Calculated properties

Formula  System  Functional  Remark  Log10 of the net rate per site in s⁻¹, ignoring competing reactions (150 °C)  Log10 of the net rate per site in s⁻¹, ignoring competing reactions (250 °C)  Log10 of the net rate per site in s⁻¹, ignoring competing reactions (350 °C)  Log10 of the net rate per site in s⁻¹, ignoring competing reactions (450 °C)
OH-terminated amorphous SiO₂ (4.1 OH nm⁻²)  reaction BuCCH → C6H9* + H* (by C-H scission, opening one of the surface's Si-O bonds; BuCCH = 1-hexyne), 10 Pa gas pressure, 1.45 nm² cell  transition-state theory on r2SCAN+rVV10  this method missed its lab check on sticking probabilities; a higher saddle may lie on the way; one patch of a glass that a learned potential made; the product can fall back, so it assumes a further step that takes 1 s; the slab has a lower form; with estimated vibrations  -14.6  -12.4  -12.4  -12.6
amorphous Si3N4 with 4.3 NH2 and 4.3 NH per nm², carrying the product of RuO4 → RuO4* (with new covalent bonds)  reaction RuO2(μ-O)2* + H2 → (RuO2(μ-O)2·H2)* (with its H-H bond parted), 1.16 nm² cell, gas at 10 Pa  transition-state theory on HSE06-D3(BJ)//r2SCAN+rVV10  not checked against measurements; a spin crossing wasn't calculated; its edge-sharing tetrahedra may be unusually reactive; one patch of a glass that a learned potential made; the precursor's own reaction is doubtful; the slab has a lower form  -6.6  -4.9  -3.7  -2.9